DFT results

Q: What does HLE16 give for Er1 Na1 O2 in R-3m?
A: The largest spin moment on one atom is 2.414 μB.

Task: estimate the r²SCAN result for Al1 Nb2 Ru4 Ti1 in R-3m.
Answer: lattice constant a 4.368 Å and lattice constant c 21.52 Å

Q: What does r2SCAN+rVV10 give for Ge substituting for Mo in alpha-MoO3 in Pnma (25% Ge)?
A: The lattice constant a is 13.61 Å, the lattice constant b is 3.654 Å, the lattice constant c is 3.879 Å, the mean distance from the doped site to its 4 nearest neighbours is 1.864 Å and the change in volume per atom is -2.498 %.

Q: What does r2SCAN+SOC give for Ga2 Hf5 N3 in R-3m?
A: The density of states within about 0.4 eV of the Fermi level is 0.311 states/eV per atom.

Task: estimate the GGA-PBEsol result for a neutral vacant arsenic site (VAs) (3-fold site) in Al1 As2 B5 P4 in P3m1 (36-atom cell).
Answer: density of states within about 0.4 eV of the Fermi level 0.126 states/eV per atom

Q: What does HLE16 give for neutral selenium on the gold site (SeAu) in Au1 La2 Li1 O2 Se2 in P-4m2 (32-atom cell) (remark: doubtful: the cells may differ in a second way, such as a distortion that only some of them made, so their differences needn't come from the stated change)?
A: The calculated widest gap near the Fermi level is 0.556 eV and the calculated gap between filled and empty levels is 0.556 eV.

Task: estimate the GGA-PBEsol result for Sb substituting for Se (site 1 of 3) in PdGeSe3 in C2/m (1 in 18) (remark: doubtful).
Answer: net spin moment of the cell 0.000 μB and largest spin moment on one atom 0.000 μB

Q: What does r²SCAN give for Al5 Ca4 Ni1 O13 in P1 (far pair)?
A: The net spin moment of the cell is 6 μB and the largest spin moment on one atom is 1.972 μB.

Q: What does r²SCAN give for the (001) facet of Fe2 Ni3 Pt2 in I4/mmm (12.4 Å film)?
A: The magnetic moment is 1.27 μB per atom.

Q: What does HSE give for the (100) facet of Ir1 Si2 Ti2 in P4/mbm (12.2 Å film)?
A: The work function is 4.23 eV.

Q: What does TM give for Au1 Cu1 Ga2 Sc2 in Pmc21?
A: The density of states within about 0.4 eV of the Fermi level is 0.539 states/eV per atom.

Task: estimate the r²SCAN result for the (100) facet of N5 Sc4 Y1 in C2/m (18.6 Å film).
Answer: electron affinity 3.32 eV

Q: What does PET-OMat-S (machine-learned potential) give for the (11-20) facet of Ag1 Cu2 Ni1 in R-3m (5.2 Å film)?
A: The surface energy is 1.38 J/m².

Task: estimate the HISS result for a neutral vacant oxygen site (Va_O) (3-fold site) in Nb1 O4 V1 in C2/c (24-atom cell).
Answer: calculated widest gap near the Fermi level 2.156 eV, calculated gap between filled and empty levels 2.156 eV, net spin moment of the cell 8 μB and largest spin moment on one atom 2.129 μB

Q: What does GGA-PBEsol give for Ba2 In1 Lu1 O5 in Cm?
A: The energy of mixing from Ba2Lu2O5 and Ba2In2O5 in the C2/m structure is 0.574 meV/atom.

Task: estimate the r²SCAN result for C2 Hf4 N5 Zr3 in I4mm.
Answer: density of states within about 0.4 eV of the Fermi level 0.262 states/eV per atom